Crystal; Case; Method; Remark; Shortest bond length Ge-Si [Å]; Longest bond length Ge-Si [Å]; Bond length Ge-Si (to the adsorbate) [Å]
buckled-dimer Si0.5Ge0.5(100)p(2×2) surface without adsorbates; "surface Ge atom (bonded to 3 Si, and to Si of the adsorbate; 0.5 Å below the adsorbate-free surface's top heavy atom) beside reacted SiF4 (split into F3Si (on Ge) and F (on Si)), at a coverage of 0.82/nm²"; r2SCAN+rVV10; "one random arrangement of the alloy; other products may be lower"; 2.41; 2.45; 2.34